When a Pca2_1 HfO2 (001) slab in vacuum (6 cation layers) (polar axis c, 1×2 cell, with 2 × (OH⁻ added on the positive face and H⁺ added on the negative face), doped with 1 La for Hf and 1 F for O per 52 Å² cell, dopants in the middle layers) is calculated with one-shot HSE06 on r2SCAN+rVV10 orbitals and geometries (remark: not checked against measurements), the solution energy (taking up hexagonal La2O3 and HF and giving off monoclinic HfO2 and H2O) is -0.809 eV per La.